Computed values

compound  space group  theory  threshold energy for direct absorption of 1 per micrometer [eV]  computed absorption threshold measured from the band-gap energy [eV]  threshold energy for direct absorption of 10 per micrometer [eV]  linear absorption coefficient (direct transitions, 589 nm) [per μm]  ideal solar cell efficiency for a 0.5 μm thick absorber with direct absorption only [%]
trigonal BaScPuO6  P-31c  r2SCAN shifted to the HSE06 gap  3.24  0.11  3.61  0.00  2.5
orthorhombic HfSnO4  Cmmm  r2SCAN shifted to the HSE06 gap  4.76  0.65  6.27  0.00  0.0
Bi2(SO4)3  P21/c  r2SCAN shifted to the HSE06 gap+SOC  4.64  0.10  4.71  0.00  0.0
tetragonal Ba2YO3F  P4/nmm  r2SCAN shifted to the HSE06 gap  5.49  0.55  6.27  0.00  0.0